DFT results

Formula  Symmetry  System  lab value  Theory  Remark  Result
WN  P63/mmc  -  WN (δ, WC-type, P-6m2): formation enthalpy = -24.5 kJ/mol (298 K)  DFT-PBEsol  -  formation energy per atom -0.4 eV atom⁻¹
WNbS2Se2  P3m1  -  -  PBE+D3(BJ)  -  unit-cell parameter a 3.287 Å; cell parameter along the c axis 12.34 Å; density 7.174 g/cm^3; mean nearest-neighbour distance 2.478 Å; minimum distance from S to its nearest neighbors 2.425 Å; d_max from S to its first coordination shell 2.445 Å
orthorhombic Nb3Mo2CN4  Amm2  (001) biaxial strain, ε∥ = +1.5%, ε⊥ = 0  -  DFT-PBE  -  mean nearest-neighbour distance 2.232 Å; minimum distance from Mo to its nearest neighbors 2.211 Å; d_max from Mo to its first coordination shell 2.240 Å
orthorhombic Pt3Cu  Cmmm  -  -  PET-OMAD-S (machine-learned potential)  -  average volume per atom 14 Å³ per atom
MoSi2-type Au2Al  -  at p = 16 GPa  -  DFT-PBEsol  -  unit-cell parameter a 3.220 Å; cell parameter along the c axis 8.585 Å; density 15.71 g/cm^3; mean nearest-neighbour distance 2.644 Å; minimum distance from Al to its nearest neighbors 2.644 Å; d_max from Al to its first coordination shell 3.220 Å
tetragonal Sr2ZrSnO6  P4/m  -  -  MACE-MPA-0+D3(BJ) (machine-learned potential)  -  lowest zone-center optical phonon frequency (negative if imaginary) 49.02 cm^-1
Heusler TiAlRu2  Fm-3m  -  -  DFT-PBEsol  -  DOS within ~0.2 eV of EF 0.878 states/eV per atom; mean magnitude of the group velocity on the Fermi surface 3.385 10⁵ m/s; polycrystalline shear modulus in the Voigt-Reuss-Hill approximation 100.7 GPa; E_VRH 263.5 GPa; C11 360.2 GPa; C12 163.2 GPa
cubic SrTiO3  -  uniaxially strained by +0.75% along [111]  -  optB88-vdW  -  strain energy 0.600 meV atom⁻¹; uniaxial stress (tension positive) 2.117 GPa
tetragonal Ba2SnTiO6  P4/mmm  -  -  DFT (LDA)  -  theoretical Eg 1.8 eV
monoclinic ordered In0.5Ga0.5P0.25As0.75  Cm  -  -  DFT-PBE  doubtful: it includes the strain energy of another functional's geometry  formation energy per atom -0.3 eV atom⁻¹
Mg2LaNi9  R-3m  -  -  LAK  -  DOS within ~0.4 eV of EF 0.778 states/eV per atom
GeNBr  -  two-dimensional (2D) nanosheet, lattice parameters set to SnNBr values  -  HSE06@PBE  -  theoretical direct band gap 1.743 eV
FeNiO4  -  two-dimensional (2D) nanosheet  -  DFT (LDA)  -  DOS within ~0.2 eV of EF 0.375 states/eV per atom; electron spin polarization in an energy window around EF -99.92 %; maximum spin magnetic moment on a single atom 1.797 μ_B
orthorhombic TaRuIrCo  Pmmm  (100)-plane biaxial strain: -0.5%  -  PET-OMat-S (machine-learned potential)  -  average volume per atom 14 Å³ per atom
1T-CrS2  -  -  -  rVV10  -  average volume per atom 18 Å³ per atom
WS2  -  two-dimensional (2D) nanosheet  -  DFT-PBEsol  -  mean nearest-neighbour distance 2.408 Å; thickness t measured between outermost atomic centres 3.481 Å; unit-cell parameter a 3.151 Å; b 5.659 Å; mean bond length between the S site and its 3 nearest neighbours 2.432 Å
MnFe2CoNi8  P4/mmm  -3% uniaxial strain along [001]  -  DFT-PBE  -  unit-cell parameter a 3.584 Å; cell parameter along the c axis 10.37 Å; density 8.660 g/cm^3; mean nearest-neighbour distance 2.478 Å; minimum distance from Fe to its nearest neighbors 2.470 Å; d_max from Fe to its first coordination shell 2.535 Å
tetragonal YNbSi4  I4/mmm  -  -  MACE-MPA-0 (machine-learned potential)  -  B0 90 GPa
cubic Mo4InS8  F-43m  -  -  MACE-MPA-0 (machine-learned potential)  -  average volume per atom 19 Å³ per atom
hexagonal BaPt5  P6/mmm  (0001)-plane biaxial strain: -1.5%  -  DFT-r2SCAN  -  DOS within ~0.2 eV of EF 0.567 states/eV per atom; average in-plane stress (σxx + σyy)/2 (tensile > 0) -3.652 GPa
tetragonal Sr2ZrRuO6  I4/m  uniaxially strained by -2% along [001]  -  DFT-PBE  -  magnetization M 0.2 μ_B/atom
cubic Ba2AsSbS6  Fm-3m  lattice parameters set to Ba2ScSbS6 values  -  PW91  -  DOS within ~0.2 eV of EF 0.453 states/eV per atom
ZnAl2P2I2  R3m  at 1 GPa  -  rVV10  -  DOS within ~0.4 eV of EF 0.340 states/eV per atom
tetragonal ordered Zr0.2Ti0.8N  I4/m  (001)-plane biaxial strain: +2%  -  DFT-PBEsol  -  average volume per atom 10 Å³ per atom
α-CsSnI3  -  -  -  GW (G0W0 from PBE)  -  theoretical direct band gap 0.818 eV
rhombohedral ordered Sn0.2Ge0.4Si0.4  R3m  (0001)-plane biaxial strain: -2.4%  -  DFT-PBE  -  theoretical Eg 0.0 eV
monoclinic ordered SnSe0.25Te1.75  Pm  -  -  PBE+D3(BJ)  -  average volume per atom 30 Å³ per atom
monoclinic In4Al2As5Sb  Cm  (100)-plane biaxial strain: +2%  -  DFT-r2SCAN  -  strain energy 8.207 meV atom⁻¹; average in-plane stress (σxx + σyy)/2 (tensile > 0) 2.347 GPa
2H-WSe2  P63/mmc  -  -  DFT (LDA)  -  lowest zone-center optical phonon frequency (negative if imaginary) 21.45 cm^-1
tetragonal ordered AgAl0.5In0.5Te2  I-4  -  -  PET-OMat-S (machine-learned potential)  -  C44 20.42 GPa; Poisson's ratio from the Hill-averaged bulk and shear moduli 0.333; polycrystalline longitudinal sound velocity 3.279 km s⁻¹; polycrystalline transverse sound velocity 1.643 km s⁻¹; Debye characteristic temperature from elastic data 170.6 K
tetragonal Ru4RhCoAl6  P4mm  (001)-plane biaxial strain: +0.75%  -  WC  -  DOS within ~0.4 eV of EF 0.551 states/eV per atom
orthorhombic W2SO9  Cmmm  at p = 1.5 GPa  -  BLYP  -  theoretical Eg 0.0 eV